DFT results

DFT-LDA gives Ge3SSeTe (P3m1) an energy of formation of -0.22 eV per atom.
DFT (PBEsol) gives PtNi$_{2}$ (#139) an energy of formation of -0.03 eV per atom.